DFT results

With DFT-r2SCAN, we obtain for the neutral O vacancy in LiAg$_{3}$Ta$_{4}$O$_{12}$ (R3) a vacancy-induced change in total magnetic moment of 0.00 μB.
Calculations on the (1 1 1) facet of Ta$_{4}$Mo$_{3}$Os (Pmmm) with DFT-r2SCAN yield a surface energy of 3.27 J m⁻².
With DFT-r2SCAN, we obtain for Ga$_{4}$Sn$_{3}$Ta$_{3}$S$_{20}$ (P1) an average volume per atom of 24.0 Å³ per atom.
Calculations on high-pressure clinoenstatite (magnesium metasilicate) (C2/c) with DFT-HSE06 yield a calculated E$_{gap}$ of 6.66 eV. Experiment gives MgSiO3 (enstatite, Pbca) a band gap of 8.8 eV (300 K, normal-incidence specular reflectance).
Calculations on Ir$_{5}$Si$_{3}$ (R$\bar{3}$m) with DFT-r2SCAN yield a ρ$_{calc}$ of 15.14 g cm⁻³, an energy relative to competing phases of 2 meV atom⁻¹, a cohesive energy per atom of 6.84 eV atom⁻¹ and an electronic density of states at the Fermi level N(E$_{F}$) of 0.31 per eV per atom.
Calculations on Pt$_{14}$Te$_{25}$ (Cm) with r2SCAN+D4 yield an average volume per atom of 24.6 Å³ per atom.
With HSE06+D3, we obtain for ordered In$_{0.25}$Ga$_{0.75}$As (P$\bar{4}$3m) a net magnetic moment μ of 0.00 μB/atom.
Calculations on BaSrGeSi3 (Pnma) with DFT-r2SCAN yield an average volume per atom of 27.8 Å³ per atom.
With DFT-r2SCAN, we obtain for TaNbO5 (P21/m) a formation energy of -2.98 eV atom⁻¹.
Calculations on the (012) surface of CeNi3 (Pmma) (no spin) with r2SCAN+rVV10 yield a surface energy of 1.87 J m⁻².
With DFT-HSE06, we obtain for Na$_{2}$InTi(PO$_{4}$)$_{3}$ (Cc) a calculated E$_{g}$^dir of 4.16 eV and a calculated band gap including spin-orbit coupling of 4.15 eV.
With r2SCAN+rVV10, we obtain for Rh3Pt3Sn2Bi4 (P-3m1) a modulus of rigidity (G) of 45 GPa and an E of 121 GPa.
Calculations on Fr6AlSb3 (P21/m) with G0W0 with spin-orbit coupling yield a calculated E$_{gap}$ of 1.03 eV.
Calculations on Hf$_{32}$Pb$_{16}$O (I$\bar{4}$2m) (without spin polarization) with DFT-r2SCAN yield an average volume per atom of 22.1 Å³ per atom.
With DFT-r2SCAN, we obtain for the (11-1) surface of SrTi3O7 (P21/m) a surface energy of 0.98 J m⁻².
With DFT-HSE06, we obtain for BaSi(BO$_{3}$)$_{2}$ (R$\bar{3}$) a calculated E$_{g}$^dir of 6.75 eV.
Calculations on La4Os12Ir3As49 (R-3) with DFT-PBEsol yield a formation energy of -0.41 eV atom⁻¹.
Calculations on orthorhombic Cd2RuCl6 (Pnnm) with DFT-HSE06 yield a calculated E$_{g}$^dir of 2.57 eV.
With DFT-HSE06, we obtain for ordered Sn$_{0.2}$Ge$_{0.4}$Si$_{0.4}$ (C2/m) a calculated E$_{g}$^dir of 0.31 eV and a calculated band gap including spin-orbit coupling of 0.24 eV.
With rev-vdW-DF2, we obtain for Y$_{4}$C$_{2}$Se (R$\bar{3}$m) an average volume per atom of 21.5 Å³ per atom.
With DFT-r2SCAN, we obtain for Ni$_{26}$RuPt$_{50}$Zn (P3) a formation energy of -0.14 eV atom⁻¹.
With DFT-r2SCAN, we obtain for Zr$_{2}$IrAl$_{3}$ (P6$_{3}$/mmc) a signed spin polarisation of the current (majority +, minority −) of 5 %, a ħω_p (minimum over directions) of 2.18 eV, a largest principal plasma frequency of 4.40 eV, a resistivity × mean free path (ρλ) of 20.2 10⁻¹⁶ Ω m², a ρλ figure of merit along the optimum axis of 11.1 10⁻¹⁶ Ω m² and a worst-axis ρλ product of 34.1 10⁻¹⁶ Ω m².
Calculations on the (1 0 $\bar{1}$) facet of Cs$_{15}$LiPd$_{8}$I$_{16}$Cl$_{32}$ (C2) with DFT-r2SCAN yield a surface energy of 0.15 J m⁻².
With DFT-r2SCAN, we obtain for Sc$_{2}$SiAs (Cmcm) an average volume per atom of 19.4 Å³ per atom.
Calculations on Y11AgNb3ReO28 (P1) with DFT-HSE06 yield an average volume per atom of 13.3 Å³ per atom.
With DFT-PBEsol, we obtain for CuPdTe (P4/nmm) a net magnetic moment μ of 0.00 μB/atom.
Calculations on CuTe (P3m1) with DFT-r2SCAN yield a modulus of rigidity (G) of 13 GPa and an E of 36 GPa.
With r2SCAN+rVV10, we obtain for a Cu interstitial defect in Sc$_{3}$AlTe$_{4}$Se$_{2}$ (I4$_{1}$/amd) (remark: in a cell of 40 atoms, may include the filling of a band) a binding energy for single-Cu insertion of -0.08 eV.
Calculations on copper chromate (P2$_{1}$/m) with r2SCAN+rVV10 yield a largest atomic magnetic moment of 0.60 μB, a spontaneous magnetization of 0.00 T and an energy of the lowest non-ferromagnetic order relative to the ferromagnetic state of -50 meV per magnetic atom.
With DFT-r2SCAN, we obtain for SrTi4(AsO4)6 (R-3) a modulus of rigidity (G) of 44 GPa and an E of 106 GPa.
Calculations on Sc$_{7}$O$_{6}$N$_{2}$ (P$\bar{1}$) with DFT-r2SCAN yield a modulus of rigidity (G) of 123 GPa and an E of 299 GPa.
With DFT-r2SCAN, we obtain for Co$_{3}$NiPt$_{5}$ (C2) a bulk elastic modulus of 231 GPa.